Simulation summary

r²SCAN+rVV10 gives I-covered ZrN(100) at a coverage of 2.4 I atoms/nm², starting from the clean surface (cell area 0.84 nm²) (remark: from a provisional projection) an average Zr-N back-bond ICOHP before surface modification (bonds that stay intact, surface Zr that receives 1 added I) of -3.69 eV and a mean ICOHP of the intact Zr–N back bonds after modification, for surface Zr bonded to 1 added I of -3.42 eV.
r²SCAN+rVV10 gives HBr-covered GaN(101̄0) (2.0 HBr/nm², initially bare) (cell area 0.99 nm²) (remark: from a provisional projection) an average Ga-N back-bond ICOHP before surface modification (bonds that stay intact, surface Ga that receives 1 added Br) of -6.69 eV and a mean ICOHP of the intact Ga–N back bonds after modification, for surface Ga bonded to 1 added Br of -5.54 eV.